Simulation summary

| Formula | System | Method | Remark | Thermochemical threshold energy at 0 K [eV] |
|---|---|---|---|---|
| gas-phase DEA channel Ta(SiH₃)Cl₄ + e⁻ → TaCl₄ + SiH₃⁻ | - | CCSD(T)//ωB97X-D3(BJ) | not checked against measurements | 0.54 |
| dissociative ionization channel MoO₂Cl₂(thf) + e⁻ → MoO₂Cl(thf)⁺ + Cl + 2 e⁻ in the gas phase | thf: tetrahydrofuran | r²SCAN-D4//ωB97X-D3(BJ) | not checked against measurements | 10.36 |
| gas-phase dissociative electron attachment e⁻ + Zr(OMe)3(OSiMe3) → Zr(OMe)2(OSiMe3) + OCH3⁻ | - | B2GP-PLYP-D3(BJ)//ωB97X-D3(BJ) | not checked against measurements | 3.46 |
| gas-phase ion-pair formation e⁻ + CoCp(CO)(NMe3) → CoCp(NMe3)⁻ (as loosely held pieces) + CO⁺ + e⁻ | - | ωB97M-V//ωB97X-D3(BJ) | not checked against measurements; a ground state's spin is unsure | 15.84 |
| gas-phase dissociative ionization e⁻ + SbH2(NMe2) → SbH2 + NMe2⁺ (rearranged) + 2 e⁻ | - | r²SCAN-D4//ωB97X-D3(BJ) | not checked against measurements | 7.78 |
| gas-phase ion-pair formation e⁻ + Hf(vinyl)(NMe2)3 → Hf(vinyl)(NMe2)2⁺ + NMe2⁻ + e⁻ | - | PBE0-D3(BJ)//ωB97X-D3(BJ) | not checked against measurements | 9.04 |
| the gas-phase ion-pair formation e⁻ + TeMePh → TeMe⁻ + Ph⁺ + e⁻ | - | PBE0-D3(BJ)//ωB97X-D3(BJ) | not checked against measurements | 9.29 |
| formation of the CO⁺/Cr(CO)₃(OH₂)⁻ ion pair in electron collisions with free Cr(CO)₄(OH₂) molecules | - | PBE0-D3(BJ)//ωB97X-D3(BJ) | not checked against measurements; a ground state's spin is unsure | 14.77 |
| gas-phase dissociative ionization e⁻ + Si(NMe2)2(OH) → Si(NMe2)(OH) + NMe2⁺ (rearranged) + 2 e⁻ | - | ωB97M-V//ωB97X-D3(BJ) | not checked against measurements | 7.47 |
| gas-phase dissociative electron attachment e⁻ + V(tBu)Cl₃ → VCl₃ + tBu⁻ | - | r²SCAN-D4//ωB97X-D3(BJ) | not checked against measurements | 1.96 |
| gas-phase dissociative electron attachment e⁻ + Ge(dmae)2 → Ge(dmae) + dmae⁻ | dmae: 2-dimethylaminoethoxo | PBE0-D3(BJ)//ωB97X-D3(BJ) | not checked against measurements | 2.27 |
| gas-phase ion-pair formation e⁻ + AlH(NMe2) → AlH⁻ + NMe2⁺ (rearranged) + e⁻ | - | CCSD(T)//ωB97X-D3(BJ) | not checked against measurements | 8.04 |